DFT results

According to r2SCAN+rVV10, HfCl4 on pristine hexagonal wurtzite ZnO(10-10) (coverage 0.75 per nm², intact) has a shortest bond length between an Cl atom of the adsorbate and an Zn atom of the surface of 2.34 Å, a shortest bond length between an Hf atom of the adsorbate and an O atom of the surface of 2.02 Å and a largest change in d(Hf–Cl) from the free to the adsorbed molecule of 0.273 Å.